Computed values

| Crystal | Space group | Method | Result | observed |
|---|---|---|---|---|
| Br5CsHg2 | Pmmn | r2SCAN+rVV10 | calculated density 5.65 g/cm3; energy above the convex hull of competing phases 23 meV atom⁻¹; E_coh per atom 2.14 eV atom⁻¹ | - |
| NiO6PoRa2 | R-3m | r2SCAN+U | energy advantage of parallel spin alignment over the best alternative arrangement -42 meV per magnetic atom | - |
| HoTaO4 | P2/c | DFT (PBE) | average volume per atom 12.4 Å³ per atom | - |
| AgBrCl4 | C2/c | DFT (PBE) | total magnetic moment per atom 0.00 μB per atom | - |
| RbSb | P212121 | HSE06 hybrid DFT | calculated band gap 1.13 eV | band gap 0.88 eV |
| K2PdBr2Cl2 | Cmmm | r2SCAN+rVV10 | total magnetic moment per atom 0.00 μB per atom | - |
| half-Heusler LuPtSb | F-43m | HSE06 hybrid DFT | formation energy -1.37 eV atom⁻¹ | - |
| KAlH4 (potassium alanate) | I41/a | HSE06 hybrid DFT | calculated band gap 5.90 eV | - |
| LiNdOS | P4/nmm | DFT (PBE) | calculated density 4.81 g/cm3; energy above the convex hull of competing phases 34 meV atom⁻¹ | - |
| B2Mg2Rh | Cmmm | r2SCAN meta-GGA | calculated density 4.88 g/cm3; energy above the convex hull of competing phases 112 meV atom⁻¹; E_coh per atom 4.49 eV atom⁻¹; DOS(EF) 0.30 per eV per atom | - |
| CuLaPd | P63/mmc | r2SCAN meta-GGA | formation energy -0.57 eV atom⁻¹ | - |
| PdTh | Pnma | r2SCAN meta-GGA | calculated density 11.51 g/cm3; energy above the convex hull of competing phases -34 meV atom⁻¹; E_coh per atom 5.79 eV atom⁻¹; DOS(EF) 0.84 per eV per atom | - |